formula	symmetry	case	theory	remark	surface energy γ [J/m^2]
Be₂CdZnTe₃Se(010) surface	Cm	film thickness 8.2 Å	PET-MAD-S 1.6 (machine-learned potential)	-	0.35
FeCo2Ni4	R-3m	(11-20) surface, 6.1 Å film	PBEsol	-	2.75
YB₄(100) surface	P4/mbm	film thickness 3.5 Å	PBE	doubtful: it includes the strain energy of another functional's geometry	2.15
Ge2SbAuTe5	P3m1	(11-20) surface, 4.2 Å film	LDA	doubtful: it includes the strain energy of another functional's geometry	0.38
ordered In₀.₂Ga₀.₈Sb(112̄0) surface	R3m	film thickness 8.9 Å	PBE+D3(BJ)	doubtful: it includes the strain energy of another functional's geometry	0.61
Fe₂Co₂PtNi(010) surface	Amm2	film thickness 7.3 Å	PET-OMat-S (machine-learned potential)	-	2.32
full-Heusler VCo₂Sn(110) surface	-	film thickness 8.4 Å	PBEsol	-	1.61
Y2ScInN4	I4/mmm	(100) surface, 7.2 Å film	r²SCAN+SOC	doubtful: it includes the strain energy of another functional's geometry	1.06
fluorite-type PtSn₂(111) surface	-	film thickness 15.1 Å	PBEsol	doubtful: it includes the strain energy of another functional's geometry	0.63
Mg₂AuCd(110) surface	Fm3̄m	film thickness 4.7 Å	PBEsol	-	0.77
GeSb₂Se₂Te₂(101̄1) surface	R3̄m	film thickness 3.5 Å	PBEsol	-	0.42
TiVSi₄(010) surface	Amm2	film thickness 5.2 Å	PET-OMat-S (machine-learned potential)	-	1.92